Simulation summary

r²SCAN+rVV10 run on PaTh3C4 in C2/m finished: shear modulus = 80 GPa, modulus of elasticity in tension = 204 GPa
r2SCAN meta-GGA run on Hg7Mg8AgTe16 in P-4 finished: ΔE_f = -0.59 eV/atom
r2SCAN meta-GGA run on CuPdO2 in Pmna finished: ΔE_f = -0.71 eV/atom
r2SCAN meta-GGA run on Ba8Hf6O21 in C2 finished: ΔE_f = -3.44 eV/atom